Calculated properties

HfO2 (Pca2_1), H at an interstitial site neighboring Hf-site Sc (H_i–Sc_Hf), charge -2, C1 symmetry, atom: the defect's H, with 2 Hf and 5 O as neighbours; r²SCAN; highest local vibrational mode (LVM) frequency with only this atom allowed to move 1554 cm⁻¹; second-highest vibrational wavenumber from the single-atom partial Hessian (all other atoms frozen) 1352 cm⁻¹; lowest vibrational wavenumber from the single-atom partial Hessian (all other atoms frozen) 1064 cm⁻¹
4H-SiC, Si-site P neighboring Si-site Mg (P_Si–Mg_Si), 4H polytype, charge +1, C1 symmetry, atom: the defect's P, with 4 C as neighbours; PBEsol at r2SCAN's lattice; highest local vibrational mode (LVM) frequency with only this atom allowed to move 552 cm⁻¹
c-BN, B-site vacancy neighboring B-site Si (V_B–Si_B), charge +1, Cs symmetry, atom: the defect's Si, with 4 N as neighbours; r²SCAN (remark: the ground state's spin is unsure); highest local vibrational mode (LVM) frequency with only this atom allowed to move 710 cm⁻¹; second-highest vibrational wavenumber from the single-atom partial Hessian (all other atoms frozen) 684 cm⁻¹; lowest vibrational wavenumber from the single-atom partial Hessian (all other atoms frozen) 628 cm⁻¹
θ-Al2O3 (C2/m), Hf on Al's site next to Si on Al's site, charge -2, Cs symmetry, atom: the defect's Si, with 4 O as neighbours; HSE06 at r2SCAN's lattice; highest local vibrational mode (LVM) frequency with only this atom allowed to move 530 cm⁻¹
hexagonal La2O3, O interstitial neighboring La-site Y (O_i–Y_La), charge +2, at a 4-fold site of O, C1 symmetry, atom: the other of the defect's two O, with 1 O, 1 Y and 3 La as neighbours; r²SCAN (remark: the structure may be metastable in r2SCAN); highest local vibrational mode (LVM) frequency with only this atom allowed to move 659 cm⁻¹; second-highest vibrational wavenumber from the single-atom partial Hessian (all other atoms frozen) 417 cm⁻¹; lowest vibrational wavenumber from the single-atom partial Hessian (all other atoms frozen) 173 cm⁻¹
beta-Ga2O3, O-site Cl (Cl_O), charge +1, at a 3-fold site of O, Cs symmetry, atom: the defect's Cl, with 3 Ga and 2 O as neighbours; RPBE at r2SCAN's lattice; highest local vibrational mode (LVM) frequency with only this atom allowed to move 335 cm⁻¹
cubic In2O3, O interstitial neighboring In-site Si (O_i–Si_In), charge +2, C1 symmetry, atom: the defect's Si, with 6 O as neighbours; r²SCAN; highest local vibrational mode (LVM) frequency with only this atom allowed to move 548 cm⁻¹; second-highest vibrational wavenumber from the single-atom partial Hessian (all other atoms frozen) 431 cm⁻¹; lowest vibrational wavenumber from the single-atom partial Hessian (all other atoms frozen) 395 cm⁻¹
Si2N2O (Cmc21), F on O's site next to P on Si's site, charge 0, C1 symmetry, atom: the defect's F, with 1 Si as neighbours; PBEsol at r2SCAN's lattice; highest local vibrational mode (LVM) frequency with only this atom allowed to move 702 cm⁻¹
rhombohedral LaAlO3 (R-3c), N on O's site next to Si on Al's site, charge 0, C1 symmetry, atom: the defect's N, with 1 Si, 1 Al and 4 La as neighbours; r²SCAN; highest local vibrational mode (LVM) frequency with only this atom allowed to move 784 cm⁻¹; second-highest vibrational wavenumber from the single-atom partial Hessian (all other atoms frozen) 458 cm⁻¹; lowest vibrational wavenumber from the single-atom partial Hessian (all other atoms frozen) 442 cm⁻¹
monoclinic ZrO2 (P21/c), N on O's site next to Sr on Zr's site, charge +3, at a 3-fold site of O, C1 symmetry, atom: the defect's N, with 2 O, 2 Zr and 1 Sr as neighbours; r²SCAN; highest local vibrational mode (LVM) frequency with only this atom allowed to move 1017 cm⁻¹; second-highest vibrational wavenumber from the single-atom partial Hessian (all other atoms frozen) 942 cm⁻¹; lowest vibrational wavenumber from the single-atom partial Hessian (all other atoms frozen) 430 cm⁻¹
wurtzite AlN (P63mc), C on N's site next to interstitial H, charge +4, C1 symmetry, atom: the defect's C, with 1 H, 2 N and 2 Al as neighbours; r²SCAN (remark: the structure may be metastable in r2SCAN); highest local vibrational mode (LVM) frequency with only this atom allowed to move 1105 cm⁻¹; second-highest vibrational wavenumber from the single-atom partial Hessian (all other atoms frozen) 800 cm⁻¹; lowest vibrational wavenumber from the single-atom partial Hessian (all other atoms frozen) 528 cm⁻¹
wurtzite BeO (P63mc), B on Be's site next to a vacancy of Be, charge -1, Cs symmetry, atom: the defect's B, with 4 O as neighbours; r²SCAN; highest local vibrational mode (LVM) frequency with only this atom allowed to move 955 cm⁻¹; second-highest vibrational wavenumber from the single-atom partial Hessian (all other atoms frozen) 773 cm⁻¹; lowest vibrational wavenumber from the single-atom partial Hessian (all other atoms frozen) 765 cm⁻¹
zinc-blende GaP, Ga-site Si neighboring Ga-site Si (Si_Ga–Si_Ga), charge +1, C2v symmetry, atom: one of the defect's two Si, with 4 P as neighbours; r²SCAN (remark: a nearby empty level may soften the modes too much); highest local vibrational mode (LVM) frequency with only this atom allowed to move 358 cm⁻¹; second-highest vibrational wavenumber from the single-atom partial Hessian (all other atoms frozen) 350 cm⁻¹; lowest vibrational wavenumber from the single-atom partial Hessian (all other atoms frozen) 302 cm⁻¹
ZnGaInO4 (P2/m), O-site S (S_O), Ga and Zn ordered in rows, charge 0, Cs symmetry, atom: the defect's S, with 1 Ga and 3 In as neighbours; RPBE at r2SCAN's lattice (remark: the structure may be metastable in r2SCAN); highest local vibrational mode (LVM) frequency with only this atom allowed to move 447 cm⁻¹